First-principles data

Formula, Method, Remark, Thermochemical threshold energy at 0 K [eV]
electron attachment to an isolated V(SiH3)3 molecule with dissociation into neutral V(SiH3)2 and the SiH3⁻ anion, B2GP-PLYP-D3(BJ)//ωB97X-D3(BJ), not checked against measurements; spin-contaminated, 0.30